compound	space group	system	functional	remark	result
B interstitial near the SiO2/Si3N4 interface	-	1.1 Å into the amorphous Si3N4 from interface 2, bonded to 1 N + 2 O at charge +3, bonded to 1 N + 1 O + 1 Si at charge -1	HSE	one site in one model	net spin moment (charge state +1) 0.00 μB; length of the B atom's shortest bond, to O (charge state +1) 1.331 Å; intrinsic atomic orbital (IAO) charge of the B atom (charge state +1) 0.12 e
HZO	Pc, monoclinic	Y_Hf–H_i complex, polar orthorhombic phase, Hf and Zr in alternate (001) planes, charge +1, spin 1/2, about C1 symmetry, nucleus: Zr with 7 O at 2.09 to 2.27 Å, 2.11 Å from the atom with the most spin	DD-PBE0 on HSE06 geometries	-	quadrupole coupling eQVzz/h of ⁹¹Zr -19.8 MHz; net spin on the atom (in its Voronoi cell) -0.009 electrons
HfO2/SiO2 gate stack on Si0.5Ge0.5(001) biaxially strained to Si	-	O atom (bonded to 2 Si at 1.63 to 1.66 Å with an angle of 142°; 3.4 Å from the defect's centre; 1.0 Å into the amorphous SiO2 from the Si0.5Ge0.5/SiO2 interface at the channel's upper face) at a Si dangling bond (backed by two Si and one Ge) (charge 0; spin moment 1 μB; 0.6 Å into the Si0.5Ge0.5 from the Si0.5Ge0.5/SiO2 interface at the channel's upper face) in a stack	HSE06 ΔSCF	atoms' shifts narrowly missed their lab check; one small model of the interface; the alloy is an ordered stand-in; the mean of any spin-split line	core-level O 1s binding-energy shift (relative to the mean line inside the amorphous SiO2 on the channel's upper face without the defect) -0.75 eV
amorphous In-Ga-Zn-O (In:Ga:Zn = 5:1:3)	-	O atom (bonded to 1 In and 2 Zn; 3.88 Å from the defect) at interstitial H (charge -1; as a hydroxyl; nearest metals Zn at 2.6 Å, Zn at 2.6 Å, In at 2.6 Å, In at 2.6 Å and Ga at 2.7 Å)	r²SCAN	not checked against measurements; a learned potential made the glass; metals trap two of the electrons, and in HSE06 such forms are almost never as stable as charge +1; includes a lasting rearrangement of the glass; without the cell's charged background, about 0.2 eV higher per unit of positive charge; with the core hole its sign may differ	initial-state O 1s binding-energy shift (relative to its element's mean in the defect-free film) -0.27 eV; initial-state O 1s binding-energy shift (relative to the same atom without the defect) -0.03 eV
In-Zn-O in the amorphous phase (In:Zn at. ratio 1:2)	-	Zn atom (bonded to 5 O; to 4 O without the defect; 2.63 Å from the defect) at an O vacancy holding two H (charge 0; as two H on metals; the missing O was bonded to 2 In and 2 Zn; nearest metals Zn at 1.9 Å, In at 2.4 Å, Zn at 2.6 Å, In at 2.8 Å and Zn at 3.0 Å)	LAK on r2SCAN geometries	such values missed their lab check; a learned potential made the glass	quadrupole coupling C_Q of ⁶⁷Zn -25.2 MHz
surface reaction N2H4(ads) → 2 NH2(ads) on Ir(111) with 1.9 preadsorbed acetylacetonate ligands per nm²	-	1.61 nm² cell, acac: acetylacetonate	harmonic transition-state theory on RPBE//rev-vdW-DF2	any barrier to entering the layer is left out	log10 of the reaction probability per collision from the gas (300 °C, if the layer doesn't block it) -0.9
Si–O bond scission in Si(OH)2F-OSi(OH)3, a molecular model of SiO2, via acidic hydrolysis with H3O⁺ in water	-	6 further explicit waters, etchant at 1 mol/L, associative path	r2SCAN-D4/SMD//B3LYP-D4	this method missed its lab check; probably too high, as the hydronium must stay beside the bond	Gibbs energy of the product complex relative to the separated reactants (25 °C) 17.6 kJ/mol
polar orthorhombic hafnium dioxide	Pca21, orthorhombic	Ti_Hf, charge -1, spin 1/2, about C1 symmetry, nucleus: O with 3 Hf at 2.09 to 2.20 Å and 1 Ti at 2.18 Å, 2.18 Å from the atom with the most spin	DD-PBE0 on HSE06 geometries	the electron may be partly the host's own	isotropic ¹⁷O hyperfine coupling a 1.77 MHz; axial ¹⁷O hyperfine coupling b (A∥ = a + 2b) -2.08 MHz; quadrupole coupling eQVzz/h of ¹⁷O -1.54 MHz; net spin on the atom (in its Voronoi cell) 0.013 electrons
interstitial O near the interface of Al2O3 on Ga-terminated GaAs(001)	-	6.2 Å into the amorphous Al2O3 from interface 1, the upper cation-terminated (001) face of GaAs against Al2O3, bonded to 1 Al + 1 O at charge 0, bonded to 3 Al at charge -2	TASK	one site in one model; shallow levels aren't counted; the defect moves or rebonds away from this site; its depth differs with its charge	stable charge across the gap of GaAs -2 e
perovskite modification of PbTiO3	-	(110) film at +2% biaxial strain, space group P1, pseudocubic axes a ≤ b, single domain at 0 K and fixed strain	GGA-PBEsol	the same calculation in r2SCAN+rVV10 missed its lab check; the cell is polar, so this may be a frozen ferroelectric's response	lowest principal static permittivity 22.0; middle principal static permittivity 82.5; highest principal static permittivity 175
hydroxylated (101) face of α-cristobalite (SiO2) bearing 4.9 Q³ silanols per nm²	-	etch step (*NH)Si(CH3)3 + HF(g) + H2O(g) → *NH2 + H2O(g) + SiF(CH3)3(g) (HF breaking the last Si-N back bond, with H2O as the proton's relay), 1.63 nm² cell	HSE06-D3(BJ)//r2SCAN+rVV10 with a CCSD(T) cluster correction	not checked against measurements	reaction energy (from the separated reactants to the separated products) -0.38 eV; reaction energy (from the separated reactants to the adsorbed products, before desorption) -1.56 eV
interstitially incorporated C close to where the SiO2 film meets the 4H-SiC(11-20) substrate	-	1.3 Å into the amorphous SiO2 from interface 2, bonded to 1 C + 1 H + 1 O + 1 Si at charge +2, bonded to 1 O + 2 Si at charge -2, Fermi level at the VBM of 4H-SiC, against graphite	r²SCAN	one site in one model; includes a wider rearrangement of the stack; not checked against measurements	formation energy (charge -1) 6.92 eV; formation energy (charge -2) 10.25 eV
tungsten disilicide	I4/mmm, tetragonal	Ir_i migration	r²SCAN	-	Bader charge of Ir (in the lowest state) -3.28 e; magnetic moment of Ir (in the lowest state) 0 μB; relaxation volume (in the lowest state) 28.0 Å³; shortest Ir-Si distance (in the lowest state) 2.17 Å; shortest Ir-W distance (in the lowest state) 2.67 Å
gas-phase reaction HfCp2Cl2 + SiH(OSiH3)3 → HfHCpCl2 + Si(OSiH3)3(cyclo[CHCHCHCHCH])	-	second reactant: a molecular model of a hydride; surface modeled: silica	r2SCAN-D4//ωB97X-D3(BJ)	not checked against measurements	reaction enthalpy at 298 K 131.6 kJ/mol
reaction Ru(acac)2(CO)2* → Ru(CH3C(O)CC(CH3)O)(acac)(CO)2* + H* on Al-terminated RuAl(100) precovered with 1.9 CH3CH(CH2)CH3 per nm²	-	1.61 nm² cell, acac: acetylacetonate	harmonic transition-state theory on RPBE//rev-vdW-DF2	any barrier to entering the layer is left out; may be too fast, as any rise to the separated fragments isn't counted	log10 of the reaction probability per collision from the gas (300 °C, if the layer doesn't block it) -7.8
amorphous In-Ga-Zn oxide (In:Ga:Zn = 2:1:3)	-	Zn atom (with a share of the trapped electrons; neighbours O at 2.00, 2.06 and 2.16 Å; nearest metal Ga at 2.45 Å; 2.4 Å from the defect) at an O vacancy holding one H (charge -1; as H on metal; the missing O was bonded to 2 In and 2 Zn; nearest metals In at 2.2 Å, In at 2.3 Å, Zn at 2.4 Å, Ga at 2.9 Å and Zn at 3.0 Å)	HSE06 on r2SCAN geometries	such values missed their lab check; a learned potential made the glass; it may ionize in a larger cell; metals trap two of the electrons, and in HSE06 such forms are almost never as stable as charge +1	quadrupole coupling C_Q of ⁶⁷Zn -20.7 MHz; field-gradient asymmetry η 0.58